Computed values

1. Be2SnGeP4 (I-4): DFT-r2SCAN ΔHf -0.3 eV per atom
2. Pb2MgUO6 (P21/c): DFT-HSE06 calculated energy gap 2.8 eV
3. YWB4 (Pbam): DFT-r2SCAN ion-clamped dielectric constant (r²SCAN) 29.27
4. Nb5Si3B (P63/mcm): DFT-r2SCAN ΔHf -0.8 eV per atom